Computed values

Calculations on $\mathrm{N_{O}}$ in lanthana [R$\bar{3}$c, #167] (1 out of 18) with HSE06 yield a calculated largest gap near E$_{F}$ of 2.243 eV, a calculated gap between the highest occupied and lowest unoccupied levels of 2.086 eV and a total magnetic moment per cell of 1 μ_B. As measured, undoped La2O3 (P-3m1) has a band gap of 6.0 eV (approximate).
With PBEsol+D3, we obtain for $\mathrm{Bi_{Se}}$ (site 3 of 4) in ordered In$_{0.75}$Ga$_{0.25}$Se [R3m, #160] (1 out of 16) (remark: doubtful: it includes the strain energy of another functional's geometry) a substitutional energy of 1.7 eV.
Calculations on Ba$_{2}$RhAgN [P4/mmm, #123] with mBEEF yield a cell volume per atom of 26 A^3/atom.
With WC, we obtain for Ti$_{4}$MoNi (110) [P4/mmm, #123] (d$_{slab}$ = 4.4 Å) a density of states within about 0.2 eV of the Fermi energy of 1.335 states/eV per atom.